{"compound": "gas-phase ion-pair formation e⁻ + ZnMeI → ZnI⁻ + CH3⁺ + e⁻", "method": "ωB97M-V//ωB97X-D3(BJ)", "remark": "not checked against measurements", "reaction threshold energy from thermochemistry at 0 K [eV]": 10.49}
{"compound": "N on O's site in amorphous InGaZnO4 of low density (5.53 g/cm³)", "system": "at an O site originally bonded to Zn at 1.84 Å, Zn at 1.87 Å, In at 2.11 Å", "method": "HSE06 (relaxed in HSE06)", "remark": "a learned potential made the glass; not checked against measurements, and a related check on crystals missed; one site in one model; may include the glass's own relaxation; the glass itself moved as HSE06 relaxed it", "effective electron–electron correlation energy U [eV]": -0.05}
{"compound": "Ta(NH)I₄* → TaI₄* + NH* on TaN(10-11) (ε phase, N-term.)", "method": "r2SCAN+rVV10//rev-vdW-DF2", "remark": "the same calculation in rev-vdW-DF2 missed its lab check", "Ea from the adsorbed reactant [eV]": 1.23}
{"compound": "gaseous CoCl2(NHMe2)⁺", "system": "cation of: dichloro(dimethylamine)cobalt", "method": "ωB97M-V//ωB97X-D3(BJ)", "lowest-energy spin multiplicity": 5}